Compound  Case  Method  Remark  O 1s BE shift (initial state only) vs. mean O BE of the defect-free film [eV]  Initial-state ΔBE(O 1s) vs. the same atom without the defect [eV]
amorphous InGaZnO4 of low density (4.75 g/cm³)  O atom (of a hydroxyl; neighbours Ga at 1.87 Å (which has 4 O), In at 2.21 Å (6 O); H at 0.964 Å; 0.96 Å from the defect) at interstitial H (charge +1; as a hydroxyl; nearest metals Ga at 2.4 Å, In at 2.7 Å, Ga at 3.3 Å, Zn at 3.5 Å and Ga at 3.7 Å)  r²SCAN  not checked against measurements; a learned potential made the glass; without the cell's charged background, about 0.2 eV higher per unit of positive charge; with the core hole its sign may differ  1.28  1.44